First-principles data

[GGA-PBEsol] tetragonal Mn3NiC (P4/mmm) (remark: doubtful): near-Fermi-level density of states (DOS, window half-width ≈ 0.2 eV) = 0.662 states/eV per atom, spin polarisation near the Fermi level = 56.06 %, max. atomic spin moment ms = 3.541 μB
[r²SCAN] cubic CsRbAl2Cl6 (F-43m): ρ_calc = 2.832 g/cm3, average nearest-neighbor distance ⟨dNN⟩ = 2.667 Å, a-axis length = 10.44 Å, ⟨dNN⟩ (Al site, 6-fold coordination) = 2.610 Å
[r²SCANh] Li4TaBiV2O12 (R3), +0.8% biaxial strain in the (0001) plane: calculated energy gap = 2.47 eV
[GGA-PBE] orthorhombic Ge4Si (Imma), (010) in-plane biaxial strain of -1.5% (remark: doubtful: it includes the strain energy of another functional's geometry): strain energy per atom = 14.85 meV per atom
[rSCAN] Ti3Ta2 (P3m1): near-Fermi-level density of states (DOS, window half-width ≈ 0.2 eV) = 1.271 states/eV per atom
[GGA-PBE] tetragonal YHfRu2 (P4/mmm), (001) in-plane biaxial strain of -2.4% (remark: doubtful): strain energy per atom = 22.22 meV per atom
[PBE+U] Sr2CoWO6 (P21/c): E_form = -2.63 eV atom⁻¹
[rev-vdW-DF2] hexagonal Ta3AlC2 (P63/mmc): near-Fermi-level density of states (DOS, window half-width ≈ 0.4 eV) = 0.198 states/eV per atom
[GGA-PBE] Ge2SSe, freestanding sheet, in-plane strain: -1%, biaxial: strain energy per atom = 1.337 meV per atom, mean in-plane stress (σxx + σyy)/2 (negative in compression) = -0.532 N/m
[WC] Hf2ZrO6 (Immm): calculated direct band gap = 3.402 eV
[GGA-PBEsol] tetragonal MgTa2O6 (magnesium tantalate) (P42/mnm), pressurized to 8 GPa: hole effective mass mh* harmonically averaged over directions = 1.863 m_0
[GGA-PBE] orthorhombic Hf3TiS8 (Pmm2): bulk modulus = 15 GPa
[GGA-PBEsol] LaZn2Pt3 (Cmmm), +0.8% uniaxial strain along [010]: a-axis length = 5.235 Å, b-axis length = 9.431 Å, c-axis lattice parameter = 4.316 Å, ρ_calc = 13.33 g/cm3, average nearest-neighbor distance ⟨dNN⟩ = 2.694 Å, shortest bond length from Pt to its first coordination sphere = 2.610 Å
[r²SCAN] monoclinic Li4HfCO6 (C2): calculated direct band gap = 5.027 eV
[r²SCAN] Cr6MoO12 (R-3): max. atomic spin moment ms = 2.920 μB
[r²SCAN] orthorhombic Hf2NbTa2C5 (Imm2), shear strain of +0.75% between the [100] and [001] directions: strain energy per atom = 0.543 meV per atom, shear stress τ = 1.988 GPa
[r²SCAN] HfTiNb2C2N2 (P3m1): a-axis length = 3.073 Å, c-axis lattice parameter = 10.70 Å, ρ_calc = 8.811 g/cm3, average nearest-neighbor distance ⟨dNN⟩ = 2.203 Å, shortest bond length from Hf to its first coordination sphere = 2.235 Å, maximum first-shell bond length around hafnium = 2.275 Å
[DFT-LDA] cubic Hf3SnO8 (P-43m), pressurized to 5 GPa: a-axis length = 5.002 Å, ρ_calc = 10.38 g/cm3, average nearest-neighbor distance ⟨dNN⟩ = 2.032 Å, shortest bond length from O to its first coordination sphere = 1.961 Å, maximum first-shell bond length around oxygen = 2.083 Å, change in cell volume = -1.856 %
[MACE-MPA-0 (machine-learned potential)] monoclinic WMoO4 (P2/c) (remark: doubtful: it relaxed to a cell whose proportions differ from the given one's by over 8%): Hill-averaged shear modulus GH = 51.63 GPa, polycrystalline Young's modulus (Hill) = 141.5 GPa, Voigt-Reuss-Hill Poisson ratio ν_VRH = 0.370, polycrystalline longitudinal elastic wave velocity vl = 5.722 km/s, polycrystalline transverse sound velocity = 2.598 km/s, Debye temperature derived from elastic moduli = 376.4 K
[GGA-PBEsol] orthorhombic NaH2N: hole effective mass mh* harmonically averaged over directions = 2.184 m_0
[GGA-PBE] ScInN2 (P-3m1), -1.2% uniaxial strain along [0001]: V/N = 12.2 Å³ per atom
[GGA-PBEsol] FeB-type manganese monoboride (Pnma), magnetic ordering: ferromagnetic: calculated energy gap = 0.00 eV [expt.: MnB (Pnma): band gap 0 eV (a metal, no gap)]
[PBE+U] orthorhombic Gd5Ga2As (Amm2): magnetic moment per atom = 4.75 μ_B/atom
[r²SCAN] cubic perovskite barium ruthenate (Pm-3m): near-Fermi-level density of states (DOS, window half-width ≈ 0.2 eV) = 0.255 states/eV per atom, spin polarisation near the Fermi level = -51.74 %, max. atomic spin moment ms = 1.174 μB